Simulation summary

| formula | space group | system | theory | remark | result |
|---|---|---|---|---|---|
| Cu2SbTe | No. 187 | - | WC | - | average volume per atom 19.4 A^3/atom |
| LiGaSeS | I212121 | +1.5% biaxial strain in the (001) plane | HSEsol | without LO-TO splitting | highest optical phonon frequency at Γ 358 cm⁻¹ |
| Au4CuIn | No. 156 | - | SevenNet-0 (machine-learned potential) | - | average volume per atom 18.0 A^3/atom |
| HfMo | Cmme | on the lattice of TiMo | DFT (r2SCAN) | - | DOS within ~0.2 eV of E_F 0.956 states/eV per atom; mean carrier speed at the Fermi energy 4.488 10⁵ m/s |
| Ti2MoSb | No. 123 | - | DFT-PBEsol | - | c13 99.93 GPa; c33 301.5 GPa; c44 70.47 GPa; direction-averaged Drude plasma frequency 4.235 eV; bare in-plane plasma frequency ω_p,ab 3.991 eV; c-axis Drude plasma frequency 4.685 eV |
| Fe2Co3Ge | P-3m1 | -2% uniaxial strain along [0001] | DFT-PBEsol | - | DOS within ~0.2 eV of E_F 0.858 states/eV per atom; spin polarisation near the Fermi level -54.70 %; maximum site-projected spin moment 2.751 Bohr magnetons; energy relative to the unstrained structure 4.857 meV atom⁻¹; uniaxial stress σ (positive in tension) -6.926 GPa |
| CsRbHgF6 | No. 156 | - | DFT (r2SCAN) | - | unit-cell parameter a 6.185 Å; unit-cell edge length c 4.972 Å; crystal density 5.373 g cm⁻³; average nearest-neighbor distance 2.295 Å |
| Ti6HfAl | No. 187 | - | hybrid DFT (HSE06) | - | lowest zone-center optical phonon frequency (negative if imaginary) -83.90 cm⁻¹ |
| L12 VPd3 | - | +0.8% biaxial strain in the (111) plane | r2SCAN+rVV10 | not the ground state | calculated band-gap energy 0.00 eV |
| LaNi2Sn | No. 166 | - | HSE12s+SOC | - | average volume per atom 20.0 A^3/atom |
| ZrCo2Ge | No. 71 | - | HISS | - | magnetic moment 0.56 μB per atom |
| Na2HOCl | P21/m | - | DFT (LDA) | doubtful | directionally averaged hole effective mass (harmonic mean) 1.701 m₀ |